{"compound": "O vacancy near the interface of SiO2 on Si0.75Ge0.25(001) strained to Si", "system": "5.7 Å into the amorphous SiO2 from interface 1, total charge 0, reaction: Si-Si + HCl → Si-Cl + H-Si", "method": "HISS + transition-state theory with a kT/h prefactor", "remark": "one path at one site in one model; an end point may not be fully relaxed; may include a change elsewhere in the stack; more than one step, with one saddle converged; not checked against measurements", "base-10 logarithm of the reverse rate constant (s⁻¹) including zero-point energy at 125 °C": -25.4, "base-10 logarithm of the reverse rate constant (s⁻¹) including zero-point energy at 400 °C": -9.5}
{"compound": "SiO2(101) (α-cristobalite, 4.9 single silanols/nm²)", "system": "reaction Zn-O-H* + ZrCl4 → Zn-O-ZrCl3* + HCl (next cycle's ligand exchange; following O-H* + ZnMe2 → O-ZnMe* + CH4 and then O-ZnMe* + H2O → O-Zn(OH)* + CH4; the grafted Zn is bonded to one O and one OH of the surface), simulation cell of area 1.63 nm²", "method": "transition-state theory on HSE06-D3(BJ)//r2SCAN+rVV10 with a ωB97M-V cluster correction", "remark": "r2SCAN+rVV10 missed its lab check on barriers; the products lie above the transition state", "decadic logarithm of the unimolecular rate constant (s⁻¹) for reaction of the adsorbed complex at 100 °C": -4.1, "decadic logarithm of the unimolecular rate constant (s⁻¹) for reaction of the adsorbed complex at 200 °C": -0.4, "decadic logarithm of the unimolecular rate constant (s⁻¹) for reaction of the adsorbed complex at 300 °C": 2.0, "decadic logarithm of the unimolecular rate constant (s⁻¹) for reaction of the adsorbed complex at 400 °C": 3.7}
{"compound": "second transition state in the aqueous oxidation of the Si-Si bond of SiHF2-SiH3 (a cluster model of silicon) by H2O2 with HCl", "system": "3 further explicit waters, etchant at 1 mol/L, its parts already together, multistep oxidation; at this point: 2 Si-O bonds form, Si-Si breaks, O-O breaks and H transfer", "method": "ωB97M-V/SMD//B3LYP-D4", "Wiberg bond index (WBI) for the Si-Si bond to the departing group": 0.74, "IAO partial charge of the central Si [e]": 1.40, "partial charge on the leaving silicon from intrinsic atomic orbital analysis [e]": 0.33, "Wiberg index of the developing Si···O bond": 0.04}
{"compound": "wurtzite AlN", "system": "(O_N + Ge_Al) complex, charge +1, spin 1/2, about Cs symmetry, nucleus: Al with 4 N at 1.87 to 1.90 Å, 6.31 Å from the atom with the most spin, mean of 2 alike", "method": "r2SCAN on HSE06 geometries", "remark": "this charge is never the stable one; rough, as it's sensitive to the k-mesh; the isotropic part lacks core polarization", "²⁷Al Fermi contact coupling A_iso [MHz]": 6.88, "²⁷Al anisotropic hyperfine constant b (A∥ = a + 2b) [MHz]": -0.16}
{"compound": "GaMe3 adsorbed on GaAs(100)-(2×2), ending in As dimers with one H each", "system": "0.78 intact molecules per nm²", "method": "RPBE-D3//r2SCAN+rVV10", "remark": "not checked against measurements", "electronic adsorption energy ΔE_ads, exothermic negative [eV]": -0.70}
{"compound": "aqueous [Ce(H3SiO4)2(OH)(H2O)4]", "system": "capped trigonal prismatic, doublet, ligand bound by 2 O, protonated at O ×6; ligand, in any protonation state: silicate", "method": "B3LYP-D4/C-PCM with 12 explicit outer waters", "average Ce–O(ligand) bond length [Å]": 2.385, "mean Ce–O(hydroxo) distance [Å]": 2.371, "mean Ce–O(H2O) bond length [Å]": 2.645, "count of donated hydrogen bonds to outer-sphere water": 9, "hydrogen-bond number N_HB (donor: outer waters, acceptor: solute)": 7}
{"compound": "amorphous 1:3:2 indium-gallium-zinc oxide", "system": "O atom (neighbours Ga at 1.83 Å (which has 4 O), Zn at 1.97 Å (4 O), In at 2.10 Å (4 O); 3.11 Å from the defect) at an O vacancy holding one H (charge 0; as H on metal; the missing O was bonded to 1 In and 2 Ga; nearest metals Ga at 1.8 Å, Ga at 2.0 Å, In at 2.4 Å, Zn at 3.3 Å and In at 3.6 Å)", "method": "r²SCAN", "remark": "a learned potential made the glass; this form is never the stable one in HSE06", "local s spin magnetization inside the PAW sphere [electrons]": 0.008, "p contribution to the atom's net spin in its projector augmented-wave (PAW) sphere [electrons]": 0.061}
{"compound": "bare InP(110)", "system": "surface P atom (bonded to H and 3 In; 0.3 Å below the adsorbate-free surface's top heavy atom) beside the adsorbed product of the step N2H4 → NHNH2* + H* (N2H4 dissociates at a bond to H), coverage 0.68 per nm²", "method": "HSE06 ΔSCF on r2SCAN+rVV10 geometries", "remark": "its lab check passed, but had no case like this; the product may have lower forms", "P 2p3/2 BE (vs. E_vac of the adsorbate-free surface, one-point calibration to experiment) [eV]": 134.17, "P 2p3/2 core-level shift with respect to the substrate line [eV]": 0.83}
{"compound": "α-GaN", "system": "(Zn_Ga + Cd_Ga) complex, charge -1, spin 1/2, about C1 symmetry, nucleus: Ga with 4 N at 1.92 to 1.95 Å, 3.54 Å from the atom with the most spin", "method": "HSE06", "⁶⁹Ga quadrupole coupling constant [MHz]": -7.16, "quadrupolar asymmetry parameter η_Q": 0.06, "Voronoi atomic spin population ρ [electrons]": -0.002, "integrated s spin density inside the atomic PAW sphere [electrons]": -0.001, "l = 1 component of the spin population in the atom's PAW sphere [electrons]": -0.002, "N_d↑ − N_d↓ in the atom's PAW sphere [electrons]": 0.001}
{"compound": "adsorbate-free Ru(0001)", "system": "band of the antisymmetric N-C stretch of CH3 bonded to N (mixed with the rock of CH3 bonded to N; one mode per cell) at the reacting site after the step SiMe3* → SiMe2* + Me* (earlier: SiMe3(NMe2) dissociates at its bond to NMe2), simulation cell of 1.0 nm²", "method": "rev-vdW-DF2", "remark": "not checked against measurements; the product may have lower forms", "IR intensity per cell from the dynamic dipole normal to the surface [km/mol]": 0.0}
{"compound": "(0001)-oriented wurtzite Al0.86Sc0.14N between short-circuited nitrogen-terminated TaN(111) electrodes", "system": "8 cation layers, ordered alloy whose minority cations form zigzag chains, rocksalt TaN pseudomorphic to the film, single ferroelectric domain, abrupt junctions", "method": "RPBE on r2SCAN+rVV10 geometries", "remark": "not checked against measurements; an electrode reconstructed", "E_z in the film (+z along the out-of-plane polarization) [MV/cm]": -0.4}
{"compound": "ordered Hf0.5Zr0.5O2", "space_group": "Pc", "system": "point defect Fe_Hf, net magnetization 5 μB (q = +1), 6 μB (q = 0)", "method": "HSE06", "remark": "the same atoms are lower as another defect; the spin is unsure; the host also self-traps holes; such energies were too low in their lab check", "optical ionization energy (vertical) for hole detrapping from charge +1 [eV]": 1.98}
{"compound": "Y/F co-substituted polar orthorhombic Hf0.5Zr0.5O2, Y at 12.5% of the cation sublattice and F at 6.25% of the anion sublattice", "system": "σ = 0, single SQS configuration, Hf14Zr14Y4O60F4", "method": "r2SCAN+rVV10", "remark": "not checked against measurements", "Hill-averaged bulk modulus [GPa]": 208, "modulus of rigidity (Hill average) [GPa]": 104}
{"compound": "SiO2/4H-SiC(11-20)", "system": "Si atom (bonded to 2 O at 1.62 to 1.79 Å and 2 C at 1.82 to 1.83 Å; 1.7 Å from the defect's centre; 0.8 Å into the 4H-SiC from the interface) at a C vacancy (charge +2; 0.8 Å into the 4H-SiC from the interface) in a stack", "method": "r2SCAN ΔSCF on HSE06 geometries", "remark": "atoms' shifts narrowly missed their lab check; one small model of the interface; atoms move off their sites; the frozen core made Si's shifts 12% too large in test molecules", "ΔE_B(Si 2p) relative to the same atom in the defect-free system [eV]": 2.43}
{"compound": "monoclinic ZrO2", "system": "point defect Pt_Zr, total magnetic moment 1 μB for q = -3 and 0 μB for q = -4, metastable configuration at q = -4", "method": "DD-r2SCAN", "remark": "one charge is never the lowest (negative U); it has rearranged away from the named sites; a lower electronic state was found; the host also self-traps holes; such barriers missed their lab check, and real ones can be far lower", "Marcus hole-capture barrier, q = -4 [eV]": 1.93}
{"compound": "an extra Sn atom in amorphous SiBCN with 8% H", "system": "mean over cells' lowest sites", "method": "r2SCAN+rVV10 on r2SCAN geometries", "remark": "not checked against measurements; the glass is a bond-switching model; the guest binds to a flaw of the glass in some cells; a charge between them is left out, as it didn't stay on the guest", "ε(0/+2) − E_v [eV]": 0.46}
{"compound": "orthorhombic HfSi2", "space_group": "Cmcm", "system": "(V_Si + N_i) complex, Si vacancy at Wyckoff 4c, nearest Si neighbor at 2.39 Å", "method": "PBEsol + defect scattering theory", "remark": "not checked against measurements", "isotropic average of the dilute-limit defect resistivity per at.% [μΩ cm per at.%]": 57.7}
{"compound": "Mg at a Ni site of the [1-10] Σ9 (221) symmetric tilt grain boundary in NiAl with the CsCl structure", "system": "most stable solute configuration, Γ = 1/0.74 atoms/nm²", "method": "r²SCAN", "closest Mg-Ni separation at the solute atom [Å]": 2.39, "closest Mg-Al separation at the solute atom [Å]": 2.58, "Bader charge of the Mg solute [e]": 1.55, "site volume of the Mg solute from Voronoi tessellation [Å^3]": 12.7}
{"compound": "SrO in the rock-salt structure with Mg occupying 2 of the 16 Sr sites in the cell", "system": "single stress-free SQS cell, Cm", "method": "r2SCAN+rVV10", "remark": "not checked against measurements", "effective coordination number (ECN) of strontium": 5.9, "largest deviation of Sr from its ideal lattice site [Å]": 0.11, "largest deviation of O from its ideal lattice site [Å]": 0.33}
{"compound": "hydroxyl-covered hexagonal La2O3(0001) bearing 10.0 OH groups per square nanometer", "system": "surface O atom (bonded to 2 La, and to Ta of the adsorbate; level with the adsorbate-free surface's top heavy atom) beside the adsorbed product of the step O-H* + O-Ta(NMe2)4* → (O)2Ta(NMe2)3* + HNMe2 (earlier: Ta(NMe2)5 binds at O-H and loses NMe2 as HNMe2), adsorbed at an areal density of 0.83/nm²", "method": "r2SCAN ΔSCF on r2SCAN+rVV10 geometries", "remark": "its lab check passed, but had no case like this; one of several forms of this termination; the surface is metastable, as it has a lower form; the substrate's O line converged slowly; the product may have lower forms", "initial-state term of ΔE_B(O 1s) relative to the substrate line [eV]": 0.46}
{"compound": "sapphire (Al2O3)", "system": "point defect Pt_Al, charge -2, spin 1/2, about C1 symmetry, nucleus: O with 3 Al at 1.81 to 1.84 Å and 1 Pt at 2.01 Å, 2.01 Å from the atom with the most spin", "method": "r2SCAN on HSE06 geometries", "remark": "this charge is never the stable one", "¹⁷O nuclear quadrupole coupling e²Qq/h [MHz]": 1.76, "Voronoi atomic spin population ρ [electrons]": 0.049}
{"compound": "monoclinic HfO2", "space_group": "P21/c", "system": "point defect Os_Hf, charge -3, spin 1/2, about C1 symmetry, nucleus: Os with 4 O at 1.97 to 2.09 Å and 1 Hf at 2.62 Å, part of the defect and with the most spin", "method": "DD-PBE0 on HSE06 geometries", "remark": "transition-metal guests' couplings missed their lab check; this charge is never the stable one; the orbital term is left out, and may be large; the isotropic part lacks core polarization", "¹⁸⁹Os anisotropic hyperfine parameter b (A_∥ = a + 2b) [MHz]": -75.3}
{"compound": "anatase (TiO2)", "system": "point defect Ni_Ti, charge +1, spin 1/2, about Cs symmetry, nucleus: O with 1 Ni at 1.84 Å and 2 Ti at 1.95 to 1.97 Å, 3.65 Å from the atom with the most spin", "method": "PBEsol on HSE06 geometries", "remark": "a lower, rearranged state exists", "isotropic hyperfine parameter a for ¹⁷O [MHz]": 3.63, "anisotropic ¹⁷O hyperfine coupling constant b (A∥ = a + 2b) [MHz]": 5.02, "¹⁷O nuclear quadrupole coupling e²Qq/h [MHz]": -5.91, "Voronoi atomic spin population ρ [electrons]": 0.019}
{"compound": "the reaction Rh(MeCp)(chd)(g) + 33/4 CH3OH(g) → Rh(s) + 33/4 CO(g) + 12 CH4(g)", "system": "chd: 1,3-cyclohexadiene", "method": "CCSD(T) with measured sublimation enthalpies", "ΔH(298 K) of reaction [eV]": -3.74}